DFT results

KNa₂SbSeS₃ in Cm by PET-OMAD-S+D3(BJ) (machine-learned potential) => arithmetic mean of the Voigt and Reuss shear moduli 14.65 GPa, E_VRH 36.52 GPa, νH 0.247, longitudinal wave velocity of the polycrystalline aggregate 3.588 km/s, vt (polycrystal) 2.080 km/s, Debye temperature ΘD from the average sound velocity 240.2 K
Au₂MgSiO₄ in C2/m by r²SCAN => volume 11 Å³ per atom
La₂TiNbGe₂ in P4̄m2, +1% equibiaxial strain in (001) by HSE (remark: without LO-TO splitting) => ω_max(Γ) 257 cm^-1
Mg₄Zn₃O₇ in I4/mmm, -1.5% equibiaxial strain in (001) by GGA-PBEsol => volume 9 Å³ per atom
Na₂NiBr₅ in I4mm by r²SCAN (remark: doubtful: it relaxed to a cell whose proportions differ from the given one's by over 8%) => average electron effective mass 1.35 m_e
RuIr₂Si₂ in P3̄m1 by HSE => minimum optical phonon frequency ω_min at the Γ point (imaginary modes negative) 135.9 cm^-1
YPd2Sn in Fm-3m, at 7.5 GPa by HSE => calculated band gap Eg 0.0 eV; vs experimental value: YPd2Sn (D0_3 (BiF3 type), Fm-3m) at ambient pressure: band gap 0 eV (a metal, no gap)
LiC2N3 in Cmcm by HSE06+D3 => calculated minimum vertical band gap 5.635 eV
Ra₄As₃PH₄ in R3m by GGA-PBEsol (remark: doubtful) => average high-frequency dielectric constant 7.578, long-wavelength refractive index n∞ averaged over polarisation directions 2.753
MoCo₂NiAl₂ in I4mm by PBEsol+SOC => calculated band gap Eg 0.0 eV
Ga3Ge in Fm-3m by GGA-PBEsol (remark: doubtful: the k-mesh, or the interpolation on it, may be too coarse) => density of electronic states g(E) within roughly 0.2 eV on either side of the Fermi level 0.352 states/eV per atom, average band velocity magnitude at EF 13.21 10⁵ m/s
Sr₂HfZrO₆ in Cm by GGA-PBEsol (remark: doubtful) => reciprocal of the direction-averaged inverse hole effective mass 2.861 m_e
Ba₂SrSO₆ in Fm3̄m by r²SCAN => average electron effective mass 0.51 m_e
Ta2V2CN3 in P3m1 by HSE => calculated band gap Eg 0.0 eV
InGa₆AlN₈ in P4̄2m by PET-OMAD-S (machine-learned potential) => volume 12 Å³ per atom
BaZrAsPO₈ in Cm, -2.4% biaxial strain parallel to (001), zero out-of-plane strain by GGA-PBEsol (remark: without LO-TO splitting) => ω_max(Γ) 1138 cm^-1
MnCo₅Pd₂ in I4/mmm by WC => calculated band gap Eg 0.0 eV
NbNiB in P6̄2m by GGA-PBEsol => calculated band gap Eg 0.0 eV
VCuPd₂ in P4/mmm by r2SCAN+SOC => density of electronic states g(E) within roughly 0.4 eV on either side of the Fermi level 0.824 states/eV per atom
Y₃LuB₄ in Cm by HSE => heat of formation -0.4 eV atom⁻¹
ScZr₅ in P6̄2m by TM => volume 23 Å³ per atom
BaMgBiH in P3m1 by GGA-PBEsol (remark: without LO-TO splitting) => ω_max(Γ) 977 cm^-1
Mg₃BeSTe₃ in R3m by r²SCAN (remark: without LO-TO splitting) => ω_max(Γ) 414 cm^-1
HfPt₂S₂Se₄ in Cm by rVV10 => average electron effective mass 0.35 m_e